{"formula": "substitutional Sn on one Si site 4.5 Å below the Si-terminated IrSi(011) surface", "case": "lattice parameters b < a < c", "xc": "rev-vdW-DF2", "remark": "a whole plane shifted sideways, so it may depend on the slab's size", "height h of Sn above the top atoms of the bare surface [Å]": -4.46, "shift of Sn from its lattice site [Å]": 0.40, "Sn–Ir NN distance [Å]": 2.58, "Sn–Si NN distance [Å]": 2.89, "Bader charge on Sn [e]": 0.86, "largest atomic displacement in the host lattice [Å]": 0.57}
{"formula": "(112) slab of tetragonal WSi₂ with one Sn atom substituted at the W site 5.1 Å below its Si-terminated surface", "xc": "rev-vdW-DF2", "height h of Sn above the top atoms of the bare surface [Å]": -4.95, "shift of Sn from its lattice site [Å]": 0.16, "Sn–Si NN distance [Å]": 2.73, "Sn–W NN distance [Å]": 3.11, "Bader charge on Sn [e]": 0.36, "largest atomic displacement in the host lattice [Å]": 0.34}
{"formula": "Sn substituting for one W atom in the first layer of the W(100) surface", "xc": "rev-vdW-DF2", "height h of Sn above the top atoms of the bare surface [Å]": 0.50, "shift of Sn from its lattice site [Å]": 0.56, "Sn–W NN distance [Å]": 2.98, "Bader charge on Sn [e]": -0.02, "largest atomic displacement in the host lattice [Å]": 0.27}
{"formula": "Sn in place of one Ru atom 0.7 Å below the Ru(10-10) surface", "case": "Sn relaxes off the site", "xc": "rev-vdW-DF2", "height h of Sn above the top atoms of the bare surface [Å]": 0.55, "shift of Sn from its lattice site [Å]": 1.24, "Sn–Ru NN distance [Å]": 2.68, "Bader charge on Sn [e]": 0.38, "largest atomic displacement in the host lattice [Å]": 0.09}
{"formula": "Sn substituting for one Mo atom in the first layer of the Mo(100) surface", "xc": "rev-vdW-DF2", "height h of Sn above the top atoms of the bare surface [Å]": 0.45, "shift of Sn from its lattice site [Å]": 0.50, "Sn–Mo NN distance [Å]": 2.95, "Bader charge on Sn [e]": -0.18, "largest atomic displacement in the host lattice [Å]": 0.22}
{"formula": "Sn in place of one Ni atom in the top plane of the Ni-terminated δ-Ni2Si(100) surface", "case": "axes b < a < c", "xc": "rev-vdW-DF2", "height h of Sn above the top atoms of the bare surface [Å]": 0.76, "shift of Sn from its lattice site [Å]": 0.76, "Sn–Si NN distance [Å]": 2.77, "Sn–Ni NN distance [Å]": 2.81, "Bader charge on Sn [e]": 0.40, "largest atomic displacement in the host lattice [Å]": 0.36}
{"formula": "one Sn atom filling a single Ir vacancy 0.3 Å beneath the Al/Ir-terminated (110) facet of IrAl", "xc": "rev-vdW-DF2", "height h of Sn above the top atoms of the bare surface [Å]": 0.53, "shift of Sn from its lattice site [Å]": 0.78, "Sn–Ir NN distance [Å]": 2.68, "Sn–Al NN distance [Å]": 2.97, "Bader charge on Sn [e]": 0.28, "largest atomic displacement in the host lattice [Å]": 0.43}
{"formula": "Sn_Co defect at a site 4.0 Å under the (0001) surface of ferromagnetically ordered Co", "xc": "rev-vdW-DF2", "height h of Sn above the top atoms of the bare surface [Å]": -3.90, "shift of Sn from its lattice site [Å]": 0.06, "Sn–Co NN distance [Å]": 2.55, "Bader charge on Sn [e]": 0.38, "change in the slab's magnetic moment [μB]": -3.2, "largest atomic displacement in the host lattice [Å]": 0.17}
{"formula": "substitutional Sn on one Si site 1.9 Å below the Si-terminated NbSi₂(101̄2) surface", "xc": "rev-vdW-DF2", "height h of Sn above the top atoms of the bare surface [Å]": -1.80, "shift of Sn from its lattice site [Å]": 0.10, "Sn–Si NN distance [Å]": 2.66, "Sn–Nb NN distance [Å]": 2.68, "Bader charge on Sn [e]": -0.17, "largest atomic displacement in the host lattice [Å]": 0.41}
{"formula": "substitutional Sn impurity at a lattice site 4.3 Å beneath the (111) surface of Rh", "xc": "rev-vdW-DF2", "height h of Sn above the top atoms of the bare surface [Å]": -4.32, "shift of Sn from its lattice site [Å]": 0.02, "Sn–Rh NN distance [Å]": 2.72, "Bader charge on Sn [e]": 0.85, "largest atomic displacement in the host lattice [Å]": 0.11}